We ran PBEsol on a (101̄0)-oriented ScCaSe₂ surface (R3̄m, No. 166) (d_slab = 6.8 Å) and found that its E_surf is 1.15 J/m².
When a (101̄0)-oriented GaPd₂Sc surface (P6₃/mmc, No. 194) (d_slab = 7.4 Å) is calculated with r2SCAN+SOC (remark: doubtful: it includes the strain energy of another functional's geometry), the E_surf is 1.75 J/m².
When a (112̄0)-oriented ordered Ta₀.₅Nb₀.₅C surface (R3m, No. 160) (d_slab = 6.2 Å) is calculated with HSE06 (remark: doubtful: it includes the strain energy of another functional's geometry), the E_surf is 3.53 J/m².
When a (101)-oriented Ni₅ZrSc₄ surface (P4/mmm, No. 123) (d_slab = 12.2 Å) is calculated with r2SCAN, the E_surf is 1.93 J/m².